First-principles data

Ta2Co3Si (P63/mmc) | DFT-PBEsol | N(E) within ~0.4 eV of E_F 0.997 states/eV per atom | VRH shear modulus G 136.2 GPa | Hill-averaged Young's modulus 349.5 GPa | single-crystal elastic constant C11 482.1 GPa | single-crystal elastic constant C12 153.1 GPa | single-crystal elastic constant C13 161.6 GPa
Al8NbTi3 (Cm) | DFT-HSE06 | N(E) within ~0.4 eV of E_F 0.297 states/eV per atom
ZnIr2Fe (R-3m), UUDD spin arrangement | HSE12s (remark: doubtful) | N(E) within ~0.4 eV of E_F 0.343 states/eV per atom | energy difference E − E(ferromagnetic start) 132.3 meV per Fe atom
Sn6Cu3Pd2Co (P3m1) | DFT-PBEsol | N(E) within ~0.4 eV of E_F 0.460 states/eV per atom
Pd4Co (I4/m), FM spin arrangement | DFT-r2SCAN | N(E) within ~0.4 eV of E_F 0.932 states/eV per atom | spin polarisation near the Fermi level -44.78 % | highest spin magnetic moment among all atomic sites 2.298 μ_B
Hf6NO (P-3), +1% biaxial strain parallel to (0001) | DFT-r2SCAN | N(E) within ~0.4 eV of E_F 0.495 states/eV per atom | energy relative to the unstrained structure 3.334 meV per atom | avg. in-plane stress (+ = tension) 2.964 GPa
MoTiGe (Pnma), at 5 GPa | OFR2 | N(E) within ~0.4 eV of E_F 0.515 states/eV per atom
Au3Cr (Pm-3m), 120° spiral magnetic order | DFT-r2SCAN | N(E) within ~0.4 eV of E_F 0.352 states/eV per atom | highest spin magnetic moment among all atomic sites 3.911 μ_B | total energy with respect to the solution started from parallel spins 34.47 meV per Cr atom
FeAu2GeSe4 (Pmn2_1) | DFT-r2SCAN (remark: not the ground state) | N(E) within ~0.4 eV of E_F 0.282 states/eV per atom | spin polarisation near the Fermi level -27.99 % | highest spin magnetic moment among all atomic sites 3.163 μ_B
Au4In3Sn3 (P2/c) | DFT-PBEsol | N(E) within ~0.4 eV of E_F 0.396 states/eV per atom
Zr3Hf5N8 (P2/m), -1.5% biaxial strain parallel to (001) | DFT-r2SCAN | N(E) within ~0.4 eV of E_F 0.274 states/eV per atom | energy relative to the unstrained structure 8.530 meV per atom | avg. in-plane stress (+ = tension) -7.685 GPa
TiZrAs2Se2 (C2/c) | DFT-PBEsol | N(E) within ~0.4 eV of E_F 0.210 states/eV per atom | relative energy E_rel (reference: Imm2 ordering) 3.377 meV per atom
Zn4Pd4La3 (Immm) | DFT-HSE06 | N(E) within ~0.4 eV of E_F 0.442 states/eV per atom
Ga2MnSbO8 (Cmmm), at 15 GPa | r²SCAN+rVV10 | N(E) within ~0.4 eV of E_F 0.209 states/eV per atom | spin polarisation near the Fermi level 76.98 % | highest spin magnetic moment among all atomic sites 2.275 μ_B
Zr2CrMnCo2 (Cmcm), +1.5% biaxial strain in the (100) plane | DFT-HSE06 (remark: doubtful: it relaxed to a cell whose proportions differ from the given one's by over 8%) | N(E) within ~0.4 eV of E_F 0.560 states/eV per atom | spin polarisation near the Fermi level -13.92 % | highest spin magnetic moment among all atomic sites 3.994 μ_B | energy relative to the unstrained structure 1.900 meV per atom | avg. in-plane stress (+ = tension) 1.794 GPa
Ir2NiCuAl2 (P4mm) | DFT (LDA) | N(E) within ~0.4 eV of E_F 0.539 states/eV per atom
Sn2GeO3 (C2/c) | DFT-PBEsol | N(E) within ~0.4 eV of E_F 0.192 states/eV per atom
Zn2Ni9Fe (P4/mmm), at 7.5 GPa | PBEsol+SOC | N(E) within ~0.4 eV of E_F 1.053 states/eV per atom | highest spin magnetic moment among all atomic sites 2.618 μ_B | largest absolute orbital contribution to an atom's magnetic moment 0.049 μ_B
CrAsS2 (C2/m), lattice parameters set to CrSbS2 values | DFT-r2SCAN | N(E) within ~0.4 eV of E_F 0.279 states/eV per atom | highest spin magnetic moment among all atomic sites 2.869 μ_B
Au2SrBa3O (Cmme) | DFT-PBEsol | N(E) within ~0.4 eV of E_F 0.770 states/eV per atom | relative energy E_rel (reference: Immm ordering) -2.005 meV per atom
Ga3AlAu2Cu2Ta16 (I422), at 4.5 GPa | DFT-r2SCAN | N(E) within ~0.4 eV of E_F 0.599 states/eV per atom
InSb4Se7 (P-3m1), lattice parameters set to InSb4Te7 values | optPBE-vdW | N(E) within ~0.4 eV of E_F 0.281 states/eV per atom
Ba3SrNi2Bi2O12 (P-4m2) | AM05 | N(E) within ~0.4 eV of E_F 0.681 states/eV per atom
AlCo2Si (Fm-3m), spin-unpolarized | rVV10 | N(E) within ~0.4 eV of E_F 0.793 states/eV per atom | energy difference ΔE relative to the calculation started from ferromagnetic (FM) order 55.23 meV per Co atom